Calculated properties

We ran r2SCAN on a substitutional Li impurity at the Zn site complexed with a substitutional Li impurity at the Zn site (Li_Zn–Li_Zn) in InGaZnO4 in P2/m, #10 (cation-ordered structure, total magnetic moment 0 μB for q = 0 and 1 μB for q = -1, metastable configuration at q = -1) (remark: less sure for a partly filled level; one charge would lose its carrier to a band) and found that its ΔQ (0/-1) is 6.64 amu^½ Å and its maximum atomic displacement between charge states 0 and -1 is 1.11 Å.

When a substitutional Rh impurity at the Si site (Rh_Si) in β-SiC (overall spin moment 1 μB when the defect charge is 0, 2 μB when it is -1) is calculated with HISS, the ΔQ (0/-1) is 0.88 amu^½ Å and the maximum atomic displacement between charge states 0 and -1 is 0.09 Å.

We ran r2SCAN on N at an interstitial site (N_i) in alpha-Al2O3 in R-3c, #167 (overall spin moment 0 μB when the defect charge is +3, 1 μB when it is +2) (remark: the same atoms are lower as another defect) and found that its ΔQ (+3/+2) is 3.77 amu^½ Å and its maximum atomic displacement between charge states +3 and +2 is 0.54 Å.

When a substitutional Sr impurity at the Hf site (Sr_Hf) in ordered Hf0.5Zr0.5O2 in Pc, #7 (overall spin moment 1 μB when the defect charge is +1, 0 μB when it is 0) is calculated with HSE06 (remark: the same atoms are lower as another defect), the ΔQ (+1/0) is 2.83 amu^½ Å and the maximum atomic displacement between charge states +1 and 0 is 0.26 Å.

When substitutional Zn (Zn_C) in C in Fd-3m, #227 (overall spin moment 2 μB when the defect charge is 0, 1 μB when it is -1) is calculated with r2SCAN (remark: the spin is unsure), the ΔQ (0/-1) is 0.56 amu^½ Å and the maximum atomic displacement between charge states 0 and -1 is 0.05 Å.

When a substitutional C impurity at the Si site (C_Si) in β-Si3N4 (overall spin moment 1 μB when the defect charge is +1, 0 μB when it is 0) is calculated with r2SCAN (remark: one charge would lose its carrier to a band), the ΔQ (+1/0) is 3.76 amu^½ Å and the maximum atomic displacement between charge states +1 and 0 is 0.66 Å.

We ran HSE06 on Hf on Al's site next to a vacancy of N in wurtzite AlN in P63mc (net spin 1 μB at charge -1 and 0 μB at charge -2) and found that its ΔQ (-1/-2) is 1.24 amu^½ Å and its maximum atomic displacement between charge states -1 and -2 is 0.10 Å.

We ran HISS on a P self-interstitial (P_i) in GaP (overall spin moment 1 μB when the defect charge is 0, 0 μB when it is -1) and found that its ΔQ (0/-1) is 7.22 amu^½ Å and its maximum atomic displacement between charge states 0 and -1 is 0.49 Å.

We ran HSE06 on a substitutional S impurity at the N site complexed with a substitutional F impurity at the N site (S_N–F_N) in GaN (total spin moment of 0 μB in the +3 charge state and 1 μB in the +2 charge state, with a metastable structure in the +3 charge state) (remark: one charge is never the lowest (negative U); the pair isn't bound at some charges) and found that its ΔQ (+3/+2) is 4.06 amu^½ Å and its maximum atomic displacement between charge states +3 and +2 is 0.62 Å.

We ran r2SCAN on Ca on Ga's site next to a vacancy of O in β-Ga2O3 in C2/m (on the Ga site with 4 O neighbours at a mean 1.84 Å and the O site with 3 Ga neighbours at a mean 1.91 Å, net spin 1 μB at charge +2 and 0 μB at charge +1, in a metastable form at charge +1) (remark: one charge would lose its carrier to a band) and found that its ΔQ (+2/+1) is 2.28 amu^½ Å and its maximum atomic displacement between charge states +2 and +1 is 0.21 Å.

When a substitutional Sn impurity at the Si site complexed with a substitutional F impurity at the O site (Sn_Si–F_O) in α-quartz SiO2 in P3_221, #154 (total spin moment of 1 μB in the 0 charge state and 0 μB in the -1 charge state, with a metastable structure in the 0 charge state) is calculated with r2SCAN (remark: it has rearranged away from the named sites), the ΔQ (0/-1) is 6.89 amu^½ Å and the maximum atomic displacement between charge states 0 and -1 is 0.74 Å.

We ran DD-r2SCAN on substitutional P complexed with substitutional As (P_Ge–As_Ge) in Ge (overall spin moment 0 μB when the defect charge is +2, 1 μB when it is +1) (remark: the pair isn't bound at some charges) and found that its ΔQ (+2/+1) is 3.12 amu^½ Å and its maximum atomic displacement between charge states +2 and +1 is 0.22 Å.

We ran r2SCAN on Sb on Hf's site in HfSiO4 in I41/amd (net spin 0 μB at charge +1 and 1 μB at charge 0) (remark: one charge is never the lowest (negative U)) and found that its ΔQ (+1/0) is 1.73 amu^½ Å and its maximum atomic displacement between charge states +1 and 0 is 0.11 Å.

When a vacant Sn site (Va_Sn) in rutile SnO2 (total spin moment of 1 μB in the -1 charge state and 2 μB in the -2 charge state, with a metastable structure in the -1 charge state) is calculated with r2SCAN (remark: may be a broken-symmetry spin state; one charge is never the lowest (negative U)), the ΔQ (-1/-2) is 1.00 amu^½ Å and the maximum atomic displacement between charge states -1 and -2 is 0.05 Å.

We ran r2SCAN on Cl at an interstitial site complexed with substitutional C (Cl_i–C_Si) in Si (overall spin moment 0 μB when the defect charge is +1, 1 μB when it is 0) and found that its ΔQ (+1/0) is 1.47 amu^½ Å and its maximum atomic displacement between charge states +1 and 0 is 0.20 Å.

When a vacant O site (Va_O) in alpha-quartz GeO2 (total spin moment of 1 μB in the +1 charge state and 0 μB in the 0 charge state, with a metastable structure in the +1 charge state) is calculated with DD-r2SCAN (remark: one charge is never the lowest (negative U)), the ΔQ (+1/0) is 4.69 amu^½ Å and the maximum atomic displacement between charge states +1 and 0 is 0.35 Å.